DFT results

formula & symmetry & case & method & result \\
\hline
LaTiCu2Ga intermetallic & I-4m2 & - & PET-MAD-S 1.6 (machine-learned potential) & Hill-averaged shear modulus GH 33.21 GPa; polycrystalline Young's modulus (Hill) 88.76 GPa; single-crystal elastic constant C11 130.3 GPa; single-crystal elastic constant C12 78.72 GPa; single-crystal elastic constant C13 66.33 GPa; single-crystal elastic constant C33 130.1 GPa \\
BaLaAu2Sn2 intermetallic & P-3m1 & +1.5% strain along the [0001] axis, no transverse cell relaxation & DFT (LDA) & mean density of states in a window of roughly ±0.2 eV centred on EF 0.657 states/eV per atom \\
gallium aluminum nitride GaAlN2 & P-4m2 & - & DFT (PBEsol) & calculated bandgap 2.71 eV \\
magnesium tungsten silicide MgW2Si2 & P4/mbm & - & hybrid DFT (HSE06) & formation energy from the elements -0.08 eV atom⁻¹ \\